Simulation summary

formula; space group; method; G [GPa]; Young's modulus [GPa]; Poisson's ratio σ; crystal density [g/cm3]; bulk modulus of elasticity [GPa]; elastic anisotropy index Aᵁ; measured
Y2MoO6; P42/mnm; DFT-r2SCAN; 69.5; 184; 0.32; 5.06; 169; 1.9; -
Cs3AuGe4; Pmmn; DFT-r2SCAN; 9.3; 23.9; 0.28; 4.99; 17.0; 1.7; -
SnSbF5; Pbcm; r²SCAN+rVV10; 14.1; 36.0; 0.27; 5.02; 25.9; 1.1; -
Cu3AsSeS3; Cm; DFT-r2SCAN; 33.1; 86.9; 0.31; 4.84; 77.6; 0.81; -
defect chalcopyrite zinc indium selenide; -; r²SCAN+rVV10; 20.1; 51.3; 0.28; 5.41; 38.5; 1.2; density = 5.44 g/cm³ (defect chalcopyrite)
TiCrGe; P-62m; DFT-r2SCAN; 87.6; 212; 0.21; 6.34; 118; 0.36; -
Zr8C3O2; C2/m; DFT-r2SCAN; 94.5; 239; 0.27; 6.61; 169; 0.13; -
Li2MgSiO4; P21/c; DFT-r2SCAN; 49.8; 127; 0.27; 2.59; 90.9; 0.23; -
NiEr3Si3; C2/m; DFT-r2SCAN; 72.1; 177; 0.22; 8.06; 107; 0.10; -
C6H8O4Zn; P2/c; r²SCAN+rVV10; 7.2; 19.6; 0.35; 2.03; 21.0; 15; -
HgK2GeSe4; I-42m; r²SCAN+rVV10; 14.4; 36.7; 0.27; 5.12; 26.4; 0.69; -
PbCa3F2; Cmcm; DFT-r2SCAN; 27.3; 67.8; 0.24; 4.37; 43.0; 0.25; -
Ni4PtCu4; I4/mmm; DFT-r2SCAN; 72.7; 193; 0.33; 11; 188; 1.3; -
IrTiHf; Imma; DFT-r2SCAN; 87.9; 229; 0.30; 13.5; 190; 0.61; -
CdMg2Se3; Cc; r²SCAN+rVV10; 16.2; 43.9; 0.36; 4.11; 51.6; 1.3; -
AlNiCoZr; F-43m; DFT-r2SCAN; 88.9; 225; 0.26; 6.89; 158; 0.15; -
Rh8Ti; I4/mmm; DFT-r2SCAN; 142; 361; 0.27; 11.6; 265; 0.47; -
PtNi3; Pmmn; DFT-r2SCAN; 74.5; 200; 0.35; 13; 215; 0.52; -
ZrInBa2Se5; Cmc21; r²SCAN+rVV10; 22.5; 57.3; 0.27; 5.62; 41.4; 0.40; -
Be3Ta; R-3m; DFT-r2SCAN; 151; 349; 0.16; 8.32; 170; 0.03; density = 8.345 g/cm³ (X-ray density)
Al2WTi5; I4/mmm; DFT-r2SCAN; 68.8; 176; 0.28; 6.02; 134; 0.37; -
ordered ZrAs0.5P0.5; P63/mmc; DFT-r2SCAN; 82.3; 205; 0.25; 6.15; 135; 0.57; -
InZnAu4Sc2; R-3m; DFT-r2SCAN; 24.8; 69.5; 0.40; 12; 117; 2.7; -
Nb3Sc2Ge4; Pnma; DFT-r2SCAN; 89.8; 223; 0.24; 6.90; 145; 0.07; -
AlAuCu2; I4/mmm; DFT-r2SCAN; 39.9; 110; 0.38; 10.7; 153; 7.5; -
Sc4Ru2ZnGa; R-3m; DFT-r2SCAN; 46.0; 122; 0.33; 6.21; 120; 0.52; -
Rh2SbTe3; Pm; DFT-r2SCAN; 49.5; 128; 0.30; 8.31; 105; 0.31; -
NiCu2O4; C2/c; r²SCAN+U; 65.0; 170; 0.31; 6.11; 146; 0.92; -
AlPd6Sr2As; R-3m; DFT-r2SCAN; 20.3; 56.5; 0.39; 7.20; 88.4; 1.8; -
HfMn2Te4; C2/m; r²SCAN+rVV10; 25.8; 65.3; 0.27; 7.06; 46.4; 0.26; -
C14H14CdO8; P-1; r²SCAN+rVV10; 9.4; 24.9; 0.33; 2.07; 19.3; 7.7; -
Cs4Sr3Br10; I4/mmm; r²SCAN+rVV10; 7.8; 20.3; 0.31; 3.68; 17.6; 3.6; -